Calculated properties

Task: estimate the DFT-r2SCAN result for polar orthorhombic (Pca21) ZrO2 with Sc on 6.25% of the cation sites and compensating vacancies on 1.56% of the O sites ((001) film at +2% biaxial strain, one quasi-random Zr30Sc2O63 cell, single domain, axis 1 the long one and 3 along the polarization as counted from fluorite) (remark: not checked against measurements).
Answer: e33 -1.95 C m⁻², e31 -3.13 C m⁻², e32 -2.08 C m⁻², e15 -0.57 C m⁻² and e24 0.51 C m⁻²

Task: estimate the DFT-PBEsol result for charge-compensated La/Sc co-doped polar orthorhombic Hf$_{0.5}$Zr$_{0.5}$O$_2$ (Pca2_1) with La on 6.25% and Sc on 6.25% of cation sites and vacancies on 3.12% of O sites (σ = 0, Hf$_{14}$Zr$_{14}$La$_2$Sc$_2$O$_{62}$ SQS (one configuration), monodomain, direction 1 = longest axis, direction 3 = +P defined from the fluorite structure) (remark: not checked against measurements; the polar phase is strongly distorted).
Answer: e33 -0.48 C m⁻², e31 0.30 C m⁻², e32 -0.77 C m⁻², e15 0.26 C m⁻² and e24 0.84 C m⁻²